Within rigid-ion Morse (force field), Sc2O3 (R3m) (+1.2% uniaxial strain along [11-20]) is found to have an energy relative to the unstrained structure of 0.572 meV per atom and a σ (uniaxial, tension positive) of 1.213 GPa. Within PBEsol, a sheet of RuTiCl6 is found to have a theoretical smallest direct gap of 0.956 eV. Within PBEsol, W₂MoO₉ (Cmmm, #65) (remark: doubtful: the gap is so narrow that the bands may be inverted) is found to have an effective mass of electrons of 0.22 m_e. Within PBE+D3(BJ), rock salt rubidium chloride (Fm3̄m, #225) is found to have an incompressibility of 17 GPa. As measured, it has a bulk modulus of 16.3 GPa (rock salt, 298 K, adiabatic, from single-crystal elastic constants, ultrasonic pulse). Within PBE, TaTi3Si4 (Pmmm) (+3% biaxial strain in the (001) plane) is found to have a density of states N(E) averaged over approximately EF ± 0.2 eV of 0.619 states/eV per atom. LiAgF₄ (P2₁/c, #14) (+1.5% uniaxial strain parallel to [100]) was studied in r2SCAN (remark: doubtful), where its mh* (harmonic average over directions) equals 4.547 m_e. Within LDA, GaAl2N3 (P-3m1) (+1.2% biaxial strain in the (10-10) plane) is found to have a volume per atom of 8.6 Å³ per atom. Within PBEsol+D3(BJ), CuZnSn2O6 (R3) is found to have a density of states N(E) averaged over approximately EF ± 0.2 eV of 0.443 states/eV per atom, a spin polarisation in the vicinity of the Fermi level of -99.49 % and a largest on-site spin moment of 0.614 μB. Hf3C2N (C2/m) (+0.75% biaxial strain in the (010) plane) was studied in r2SCAN, where its density of states N(E) averaged over approximately EF ± 0.4 eV equals 0.177 states/eV per atom, its energy relative to the unstrained structure equals 2.476 meV per atom and its average in-plane stress (tensile positive) equals 4.458 GPa. Sc3InAlN5 (Imm2) (+0.75% biaxial strain in the (001) plane) was studied in PET-OMat-S (machine-learned potential), where its energy relative to the unstrained structure equals 1.737 meV per atom and its average in-plane stress (tensile positive) equals 3.212 GPa. ordered W₀.₅Mo₀.₅O₃ (P2₁/m, #11) (+3% isotropic strain within the (001) plane) was studied in PET-MAD-S 1.6 (machine-learned potential), where its energy relative to the unstrained structure equals 17.96 meV per atom and its average in-plane stress (tensile positive) equals 6.607 GPa. Zr2MoRh3 (R-3m) (+3% biaxial strain in the (0001) plane, other dimensions held) was studied in PET-OMat-S (machine-learned potential), where its energy relative to the unstrained structure equals 36.62 meV per atom and its average in-plane stress (tensile positive) equals 10.74 GPa.